First-principles data

Within rev-vdW-DF2, a two-dimensional (2D) nanosheet of Sb4SeTe5 in C2/m (number of layers: 2) is found to have an ionization potential (IP) of 4.98 eV.